Computed values

[r²SCAN] Mg at the Rh/SiO2 coincidence phase boundary, (111) plane of Rh against the O-terminated (0001) plane of α-quartz SiO2, most favorable segregation site, 1 solute per 0.81 nm², supercell with 13:4 surface cells, rotation angle 13.9°, in-plane strains in SiO2 of -1.5% and -1.5% (remark: an idealized interface, with no sites tried inside the SiO2; a lower, rearranged form isn't counted): shortest Mg-O distance from the solute = 1.91 Å, shortest Mg-Si distance from the solute = 2.57 Å, Bader charge of the Mg solute = 1.74 e, Voronoi volume of the Mg solute = 12.5 Å³